| Formula | Symmetry | System | Method | Remark | Result |
|---|---|---|---|---|---|
| diamond-cubic Ge | Fd-3m | N on Ge's site next to interstitial O, at the measured lattice, charge +1, Cs symmetry, local vibrational mode: the highest of 5, an asymmetric Ge-O-Ge stretch | r²SCAN | - | fraction of the mode's kinetic energy localized on the defect's O atom 0.91; fractional contribution to the mode kinetic energy from a Ge neighbour 1.75 Å away from the O of the defect 0.06; fractional contribution to the mode kinetic energy from a Ge neighbour 1.81 Å away from the O of the defect 0.03; angular deviation from ⟨111⟩ of the motion of the oxygen atom in the defect 1 deg |
| wurtzite GaN | P63mc | B on Ga's site next to interstitial Be, charge +2, Cs symmetry, local vibrational mode: the 9th highest of 13, in a phonon gap | r²SCAN | - | fraction of the mode's kinetic energy on one N atom 1.64 Å from the defect Be atom 0.29; fraction of the mode's kinetic energy localized on the defect's Be atom 0.16; fraction of the mode's kinetic energy on one N atom 1.55 Å from the defect B atom 0.13; fraction of the mode's kinetic energy on one N atom 1.56 Å from the defect B atom 0.12; fractional contribution to the mode kinetic energy from a Ga neighbour 2.29 Å away from the Be of the defect 0.06; fraction of the mode's kinetic energy on one N atom 1.46 Å from the defect B atom 0.04 |
| monoclinic hafnium oxide | P2_1/c, no. 14 | W_Hf–H_i center, charge 0, C1 symmetry, local vibrational mode: the highest of 3, mainly a stretch of W-H | r²SCAN | - | fraction of the mode's kinetic energy localized on the defect's H atom 0.99 |
| cubic Y2O3 | Ia-3 | interstitial H next to interstitial H, charge 0, C1 symmetry, local vibrational mode: the 2nd highest of 6 | r²SCAN | the structure may be metastable in r2SCAN | E_kin(atom)/E_kin(mode) for the defect H nearest to Y 0.98; angle relative to ⟨111⟩ at which the defect's hydrogen closest to yttrium vibrates 14 deg |
| zinc-blende GaAs | F-43m | Be on Ga's site next to Si on Ga's site, charge 0, Cs symmetry, local vibrational mode: the 6th highest of 6 | r²SCAN | - | fraction of the mode's kinetic energy localized on the defect's Si atom 0.80; fraction of the mode's kinetic energy on one As atom 2.41 Å from the defect Si atom 0.06; KE(As)/KE(mode) for As at 2.40 Å from defect Si (higher ratio of 2 such atoms) 0.05; mode kinetic energy fraction on As at 2.40 Å from the defect Si atom (lower value of 2 such neighbors) 0.04; angular deviation from ⟨100⟩ of the motion of the silicon atom in the defect 8 deg |
| zinc-blende SiGe | F-43m | P on Ge's site next to interstitial O, an ordered alloy, charge -1, C2v symmetry, local vibrational mode: the 4th highest of 8 | r²SCAN | - | fraction of the mode's kinetic energy localized on the defect's P atom 0.36; mode KE fraction on one Si at 2.28 Å from defect P (higher of 2 values) 0.18; mode KE fraction on one Si at 2.28 Å from defect P (lower of 2 values) 0.18; mode KE fraction on one Si at 1.72 Å from defect O (higher of 2 values) 0.06; mode KE fraction on one Si at 1.72 Å from defect O (lower of 2 values) 0.06; angular deviation from ⟨100⟩ of the motion of the phosphorus atom in the defect 0 deg |
| 4H-silicon carbide | P6_3mc, no. 186 | Be_Si–P_Si center, 4H polytype, charge 0, C1 symmetry, local vibrational mode: the 3rd highest of 3, mainly a stretch of C-Be, in a phonon gap | r²SCAN | - | fractional contribution to the mode kinetic energy from a C neighbour 1.78 Å away from the P of the defect 0.51; fraction of the mode's kinetic energy localized on the defect's Be atom 0.19; fractional contribution to the mode kinetic energy from a C neighbour 1.84 Å away from the Be of the defect 0.06; fractional contribution to the mode kinetic energy from a C neighbour 1.84 Å away from the P of the defect 0.03; fraction of the mode's kinetic energy localized on the defect's P atom 0.02; fractional contribution to the mode kinetic energy from a C neighbour 1.83 Å away from the P of the defect 0.02 |
| zincblende indium phosphide | - | Be_In–P_In center, charge +1, Cs symmetry, local vibrational mode: the 12th highest of 14 found about its light atoms, in a phonon gap | r²SCAN | further local modes may be missing; the cell may be too small | mode KE fraction on one P at 2.22 Å from defect Be (lower of 2 values) 0.02; angular deviation from ⟨111⟩ of the motion of the beryllium atom in the defect 17 deg |
| 2H-tungsten diselenide | P6_3/mmc, no. 194 | N_Se–N_Se center, 2H polytype, at the measured lattice, charge 0, Cs symmetry, local vibrational mode: the 5th highest of 8 | r²SCAN | - | KE(N)/KE(mode) for one of the defect's two N atoms 0.87; fraction of the mode's kinetic energy on the other of the two defect N atoms 0.09; vibration angle from the c-axis for one of the two defect N atoms 79 deg |
| alpha-quartz germanium dioxide | - | F_O–Si_Ge center, charge +1, C1 symmetry, local vibrational mode: the 8th highest of 9, in a phonon gap | r²SCAN | - | modal KE fraction (nearby Ge, lower value of 2) 0.03 |